Computed values

compound  system  functional  remark  A_iso(14N) of the atom with the highest spin population, q = +1 [MHz]
a Si dangling bond (backed by three C) with N in place of the Si near the interface of SiO2 on the polar faces of 4H-SiC (model 3)  0.7 Å into the 4H-SiC from interface 1, the Si face, (0001), of 4H-SiC against SiO2  HSE06  one site in one model; this method missed its lab check  45.2